First-principles data

BaPtAuBi2 [P21/m] was studied in r2SCAN+rVV10, where its V_zz at the Au nucleus equals -3.06 ×10²¹ V/m², its η_Q(Au) equals 0.58, its magnitude of e²qQ/h at the Au site equals 40.5 MHz and its highest-frequency Au NQR line equals 21.3 MHz.
Ca2PtAu2 [No. 12] was studied in r²SCAN, where its V_zz at the Pt nucleus equals 13.9 ×10²¹ V/m² and its η_Q(Pt) equals 0.69.
Ta3AuC2 [No. 194] was studied in r²SCAN, where its V_zz at the Au nucleus equals -38.6 ×10²¹ V/m², its η_Q(Au) equals 0.00, its magnitude of e²qQ/h at the Au site equals 511 MHz and its highest-frequency Au NQR line equals 255 MHz.
Within r²SCAN, MgPtAu [No. 63] is found to have a V_zz at the Au nucleus of 12.2 ×10²¹ V/m², a η_Q(Au) of 0.92, a magnitude of e²qQ/h at the Au site of 161 MHz and a highest-frequency Au NQR line of 91.4 MHz.
Mg4Ir2In5 [No. 10] was studied in r²SCAN, where its V_zz at the Ir nucleus equals -5.09 ×10²¹ V/m², its η_Q(Ir) equals 0.36, its magnitude of e²qQ/h at the Ir site equals 100 MHz and its highest-frequency Ir NQR line equals 51.3 MHz.
LaPtSb [P63/mmc] was studied in r2SCAN+rVV10, where its V_zz at the Pt nucleus equals 37.2 ×10²¹ V/m² and its η_Q(Pt) equals 0.00.
Rh6PtAl [No. 12] was studied in r²SCAN, where its V_zz at the Pt nucleus equals -4.31 ×10²¹ V/m² and its η_Q(Pt) equals 0.17.
Bi2SbTe3 [No. 164] was studied in r2SCAN+rVV10, where its V_zz at the Sb nucleus equals 0.39 ×10²¹ V/m², its magnitude of e²qQ/h at the Sb site equals 5.11 MHz and its highest-frequency Sb NQR line equals 1.53 MHz.
Fe4Pd7Pt [No. 2] was studied in r²SCAN, where its V_zz at the Pt nucleus equals 6.99 ×10²¹ V/m² and its η_Q(Pt) equals 0.53.
Within r²SCAN, LaAu2Ge [P63/mmc] is found to have a V_zz at the Au nucleus of 3.06 ×10²¹ V/m² and a η_Q(Au) of 0.00.
Within r2SCAN+rVV10, Cs2HgI2F2 [No. 139] is found to have a V_zz at the Hg nucleus of -26.9 ×10²¹ V/m² and a η_Q(Hg) of 0.00.
Y2Rh3PtGe4 [No. 115] was studied in r²SCAN, where its V_zz at the Pt nucleus equals 2.22 ×10²¹ V/m² and its η_Q(Pt) equals 0.00.
Fe14RhIr [No. 123] was studied in r²SCAN, where its V_zz at the Ir nucleus equals 1.05 ×10²¹ V/m², its η_Q(Ir) equals 0.00, its magnitude of e²qQ/h at the Ir site equals 20.8 MHz and its highest-frequency Ir NQR line equals 10.4 MHz.
PdPt6Cu [No. 225] was studied in r²SCAN, where its V_zz at the Pt nucleus equals -1.20 ×10²¹ V/m² and its η_Q(Pt) equals 0.45.
MnAuTe4 [No. 12] was studied in r2SCAN+rVV10, where its V_zz at the Au nucleus equals -22.4 ×10²¹ V/m² and its η_Q(Au) equals 0.15.
Within r²SCAN, SrPt4Tl [No. 216] is found to have a V_zz at the Pt nucleus of -26.4 ×10²¹ V/m² and a η_Q(Pt) of 0.00.